DFT results

DFT (PBE) predicts that RhCo [R3̄m] has a net magnetization of 0.93 μB/atom.

In experiments on Fe (bct, I4/mmm), the saturation moment per atom is 2.2 μB (40 K, 0.8 nm film on MgO(001), Au capped, polarised neutron reflection). AM05 predicts that Fe (iron) [I4/mmm] has a net magnetization of 0.00 μB/atom.

DFT (PBE) gives Mo₄CoNi [R3̄m] (at 3 GPa) (remark: doubtful) a net magnetization of 0.00 μB/atom.

DFT-LDA gives Fe₃NiB₂ [Fmm2] (-1% uniaxial strain along [001]) a net magnetization of 0.93 μB/atom.

DFT (PBE) predicts that TaMoCo₄Ni₂ [Amm2] has a net magnetization of 0.11 μB/atom.

DFT (PBE) predicts that FeCoGa₂ [P4/mmm] (-2.4% uniaxial strain along [110]) has a net magnetization of 0.10 μB/atom.

As measured, LaFeO3 (orthorhombic perovskite, Pnma) at ambient pressure has a saturation moment per atom of 0.0088 μB (single crystal, in a saturating field, weak ferromagnetic moment of canted antiferromagnet). r2SCAN meta-GGA predicts that LaFeO₃ (lanthanum ferrite) [Pm3̄m] (at 20 GPa) has a net magnetization of 0.63 μB/atom.

r2SCAN meta-GGA predicts that Mg₃FeSi₂O₈ [Pmc2₁] (+0.75% uniaxial strain along [010]) has a net magnetization of 0.29 μB/atom.